DFT results

Crystal & Space group & System & Method & Remark & γ_surf [J m-2] \\
\hline
ordered PtGe₀.₅Si₀.₅ & Pmn2₁ & (100) slab, 5.4 Å film & DFT (LDA) & doubtful: it includes the strain energy of another functional's geometry & 1.59 \\